Calculated properties

Crystal; System; Theory; Remark; Result
the reaction cyclo[C(C(C)(CH2))CHCHC(CO)CHCH]* → cyclo[C(C(C)(CH2))CHCHCCHCH]* + CO* on Ru(10-11); -; harmonic transition-state theory on rev-vdW-DF2; this method missed its lab check on barriers; "log10 of the forward rate constant in s⁻¹ at 200 °C 3.9; log10 of the forward rate constant in s⁻¹ at 300 °C 5.8; log10 of the forward rate constant in s⁻¹ at 400 °C 7.1; log10 of the reverse rate constant in s⁻¹ at 300 °C, per site at unit coverages 4.5"
RuCpEt(CO)2 adsorbed on α-cristobalite SiO2(101) with 2.4 OSiMe3 and 2.4 OH per nm²; not dissociated, surface concentration 0.61E14 cm-2; r²SCAN+rVV10; one of several forms of this termination; "shortest donor-H-to-acceptor distance in O-H···O hydrogen bonds from the surface 2.01 Å; largest change in C-C bond length on adsorption 0.022 Å; maximum change in Ru–C bond length upon adsorption 0.014 Å"
polar orthorhombic (Pca21) Hf0.5Zr0.5O2 with Ce on 6.25% of the cation sites; (111) film at +1% biaxial strain, one quasi-random Hf15Zr15Ce2O64 cell, single domain, axis 1 the long one and 3 along the polarization as counted from fluorite; GGA-PBEsol; not checked against measurements; effective d33 of a film clamped by its substrate, along the film normal -2.01 pm/V
gaseous N,N-dimethylpropylamine (NMe2Pr); C atom (bonded to 2 H, N and C), isolated molecule; HSE06 ΔSCF on r²SCAN+rVV10 geometries; -; "C 1s XPS binding energy on the vacuum scale with single-line experimental calibration 291.08 eV; shift in C 1s core ionisation energy relative to carbon attached to 4 H in CH4 gas 0.24 eV"
the gas-phase dissociation MgH(iPr) → MgH + iPr; -; CCSD(T)//ωB97X-D3(BJ); not checked against measurements; ΔE_diss(0 K) 2.23 eV
(111)-oriented rocksalt-TiN/fcc-Ir heterointerface with N termination on the TiN side; stacking from bottom to top, 13:16 coincidence cell, strain ≤ 0.4%, close-packed rows rotated by 14° from one crystal to the next; PBEsol + spin-orbit coupling + Landauer transport; "the same calculation in r2SCAN missed its lab check on sharp joins of pure metals; an idealized interface"; "area-specific resistance 1.47 fΩ m²; average reflection probability for electrons incident from the lower TiN 64.4 %; electron reflection coefficient R (mean), top Ir side incidence 74.3 %; area-normalised Landauer conductance, G/A 0.4711 ×10¹⁵ S/m²"
amorphous In-Ga-Zn-O (In:Ga:Zn = 4:1:1); "O atom (bonded to 2 In and 2 Zn; 2.85 Å from the defect) at an O vacancy holding one H (charge -1; as H on metal; the missing O was bonded to 3 In and 1 Zn; nearest metals Ga at 1.7 Å, In at 1.7 Å, In at 2.5 Å, In at 2.9 Å and Zn at 3.2 Å)"; HSE06 on r²SCAN geometries; "such values missed their lab check; a learned potential made the glass; metals trap two of the electrons, and in HSE06 such forms are almost never as stable as charge +1"; ¹⁷O quadrupole coupling C_Q (eQV_zz/h) 2.00 MHz
baddeleyite-type HfO2; P_O center, substitutional on Wyckoff letter e (multiplicity 4), CN(Hf) = 3, CN(O) = 1, overall mean neighbour distance 2.19 Å; HSE; "the host's gap may be too narrow; not checked against measurements"; "ε(+3/+1) − Ev 2.86 eV; Ec − ε(+3/+1) 2.82 eV; ε(+1/-1) − Ev 3.47 eV; Ec − ε(+1/-1) 2.21 eV"